Computed values

DFT (r2SCAN) predicts that Mg2TiPN4 (Fmm2) (remark: doubtful) has a conduction-band effective mass of 1.32 mₑ. TASK gives S (P3221) a conduction-band effective mass of 0.93 mₑ. DFT (r2SCAN) predicts that CuInHf2O6 (R3, #146) has a conduction-band effective mass of 0.48 mₑ. r²SCAN+D3(BJ) predicts that C20H16Br2 (P-1, #2) (under biaxial strain of -0.8% in the (001) plane) has a conduction-band effective mass of 1.46 mₑ. hybrid DFT (HSE06) predicts that K5AgO2Se (P4/mmm, #123) (-1% uniaxial strain parallel to [001]) has a conduction-band effective mass of 0.59 mₑ. DFT (PBEsol) predicts that Mg2Cd2TeSe3 (Pm, #6) has a conduction-band effective mass of 0.12 mₑ. DFT (r2SCAN) gives Tl2GeClBr3 (Immm, #71) a conduction-band effective mass of 0.16 mₑ. r²SCAN+D3(BJ) predicts that CClN (Pmmn) (at 4.5 GPa) has a conduction-band effective mass of 0.73 mₑ. DFT (LDA) predicts that ordered ZnS0.5Se0.5 (Cm, #8) (+0.5% uniaxial strain parallel to [100]) has a conduction-band effective mass of 0.13 mₑ. DFT (LDA) gives C6H4BCl3N2Se (C2/m, #12) a conduction-band effective mass of 2.92 mₑ. rVV10 gives C2H6IAs (Pbca, #61) a conduction-band effective mass of 1.04 mₑ. DFT (LDA) gives C8H6Cl4 (P-1, #2) (at the lattice parameters of C8H6Br4) a conduction-band effective mass of 3.58 mₑ. DFT (PBEsol) gives Li4Ba2SrCaP4 (C2/m, #12) (+0.75% uniaxial strain parallel to [100]) (remark: doubtful) a conduction-band effective mass of 0.45 mₑ. DFT (PBEsol) gives copper(I) dicyanamide (Pnma, #62) (remark: doubtful) a conduction-band effective mass of 0.70 mₑ. DFT (LDA) gives Cs2H2Te (C2/c, #15) ((010)-plane biaxial strain: +2%, cell clamped out of plane) a conduction-band effective mass of 0.68 mₑ. vdW-DF2 gives ordered Cd0.8Zn0.2S (R3m, #160) (under biaxial strain of +0.8% in the (0001) plane) a conduction-band effective mass of 0.13 mₑ.